Formula & Space group & Case & Theory & Remark & Number of unpaired spins in charge state +3 & Number of unpaired spins in charge state -1 & Number of unpaired spins in charge state -2 & Number of unpaired spins in charge state -3 \\
\hline
Al$_{3}$BC$_{3}$ & No. 185 & aluminum vacancy defect, site 6c at 0.35 0 0.89 & r²SCAN with HSE06 band edges & further charges may be stable & 0.00 & 2 & 1 & 0.00 \\